First-principles data

| crystal | symmetry | case | method | remark | result | experiment |
|---|---|---|---|---|---|---|
| Ba2Cu2O3 | C2/m | - | SG4 | without LO-TO splitting | ω_max(Γ) 758 1/cm | - |
| orthorhombic LaTiMnB2 | F222 | - | PBEsol | - | magnetization M 0.26 μB per atom | - |
| monoclinic OsOBrCl | C2/c | - | r2SCAN+D3(BJ) | - | V/N 19.9 A^3/atom | - |
| monoclinic Li3SbO4 | P2/c | (010) surface plane, slab thickness = 12.2 Å | r2SCAN | - | EA 4.18 eV | - |
| orthorhombic Ti6Nb3Fe2Co | Cmmm | - | PBEsol | - | mean separation ⟨d⟩ between iron and its 8 closest neighbors 2.543 Å | - |
| orthorhombic BaPtAl2 | Cmcm | - | PBEsol | - | formation energy from the elements -0.77 eV atom⁻¹ | - |
| SbAsTe3 | Pnma | sheet, 3 layers | r2SCAN+D3(BJ)-ATM | - | E_vac − E_VBM 4.89 eV | - |
| IrRhAl2 | Fm-3m | (110) surface, 6.3 Å film | sX-LDA | - | workfunction 4.96 eV | - |
| monoclinic Cr2Pd3Pt5 | Pm | - | mBEEF | not the ground state | density of electronic states g(E) within roughly 0.4 eV on either side of the Fermi level 1.111 states/eV per atom; spin polarization near the Fermi level 33.14 %; largest single-site spin moment (m_max) 3.280 μB | - |
| orthorhombic Ag3PSe4 | Pmn2_1 | - | r2SCAN | - | unit-cell parameter a 7.956 Å; length of lattice vector b 7.344 Å; c-axis lattice parameter 6.674 Å | - |
| CoPt2O6 | - | (10-10) film, about 13 Å thick (on the ordered crystal's own axes), with S for the outermost O | PBEsol | - | average nearest-neighbor distance 1.951 Å; vertical distance between the top and bottom atoms 15.27 Å; shortest interatomic distance between a substituted site and the remainder of the film 2.262 Å | - |
| rhombohedral Sc4Y4As4BiSb3 | R3m | - | HSE06 | - | ΔE_mix vs. R3m ScYAsSb and R3m ScYAsBi 0.892 meV/atom | - |
| orthorhombic BaCoSi2 | Pmmn | (100) surface plane, slab thickness = 3.9 Å | vdW-DF3-opt1 | - | theoretical electronic band gap 0.00 eV | - |
| trigonal La3BiSe2 | P-3m1 | - | HSE03 | - | density of electronic states g(E) within roughly 0.4 eV on either side of the Fermi level 0.422 states/eV per atom | - |
| cubic MoO2 | Fm-3m | F(O), site fraction 1/32 | r2SCAN-L | doubtful: it includes the strain energy of another functional's geometry | substitution energy 0.82 eV | - |
| monoclinic Sn2Pb3Se5S | C2/m | - | r2SCAN | - | V/N 29.5 A^3/atom | - |
| cubic MnCoPtGa | F-43m | (110) surface plane, slab thickness = 6.3 Å | PBEsol | - | surface formation energy 1.95 J/m2 | - |
| Na2CrF4 | P21/c | (010) surface, 4.7 Å film | SCAN+rVV10 | - | magnetization M 0.57 μB per atom | - |
| zinc-blende InP | - | Sb(In), site fraction 1/16 | PBEsol | - | theoretical gap between the highest occupied and lowest unoccupied levels 0.272 eV | - |
| CaSiO3-walstromite | - | Sr(Ca) (site 1 of 3), site fraction 1/6 | HISS | - | theoretical largest energy gap near the Fermi level 7.461 eV; theoretical gap between the highest occupied and lowest unoccupied levels 7.461 eV | - |
| Y2GeCl2 | - | atomically thin sheet | r2SCAN+D3(BJ)-ATM | - | EA 4.04 eV | - |
| orthorhombic Hf3Cr2FeAu3Si6 | F222 | - | PBEsol | - | density of electronic states g(E) within roughly 0.4 eV on either side of the Fermi level 0.670 states/eV per atom; spin polarization near the Fermi level -19.16 %; largest single-site spin moment (m_max) 1.497 μB; ΔE_mix vs. I-4m2 HfFeAuSi2 and I-4m2 HfCrAuSi2 1.653 meV/atom | - |
| hexagonal Mn6BSi2 | P-62m | - | PBEsol | - | formation energy from the elements -0.39 eV atom⁻¹ | - |
| monoclinic RhNiCu2 | C2/m | - | PBEsol | - | formation energy from the elements 0.05 eV atom⁻¹ | - |
| wolframite-type MgMoO4 | - | (010) surface plane, slab thickness = 5.7 Å | WC | doubtful: it includes the strain energy of another functional's geometry | surface formation energy 0.61 J/m2 | - |
| Mg3Cd2ZnSe6 | P3m1 | Bi substituting for Se (next to 1 Mg and 3 Zn), 1 in 24 | PBEsol | doubtful: the moment doesn't fit the electron count, so bands are partly filled on this k-mesh | net spin magnetic moment per cell 0.556 μB; largest single-site spin moment (m_max) 0.142 μB | - |
| tetragonal Nb4N5 | I4/m | - | optB86b-vdW | - | density of electronic states g(E) within roughly 0.4 eV on either side of the Fermi level 0.244 states/eV per atom | - |
| tetragonal LaSc2In3 | P4/mmm | - | MACE-MPA-0 (machine-learned potential) | - | G_H 19.03 GPa; isotropic Young's modulus in the Voigt–Reuss–Hill (VRH) scheme 51.49 GPa; C11 61.40 GPa; C12 54.80 GPa; C13 54.80 GPa; C33 80.52 GPa | - |
| TiNbAu | P4/nmm | - | PET-MAD-S 1.6 (machine-learned potential) | - | G_H 41.04 GPa; isotropic Young's modulus in the Voigt–Reuss–Hill (VRH) scheme 111.8 GPa; C11 159.8 GPa; C12 116.9 GPa; C13 121.5 GPa; C33 188.6 GPa | - |
| tetragonal TaB2 | I4_1/amd | (100) surface plane, slab thickness = 9.5 Å | PBEsol | - | workfunction 5.09 eV | TaB2 (P6/mmm): work function = 4.06 eV (extrapolated to 0 K from linear high-temperature dependence) |
| VPdTe4 | Cm | - | rVV10 | - | V/N 26.6 A^3/atom | - |
| monoclinic Hf4O | C2/c | - | r2SCAN | - | density of electronic states g(E) within roughly 0.4 eV on either side of the Fermi level 0.528 states/eV per atom | - |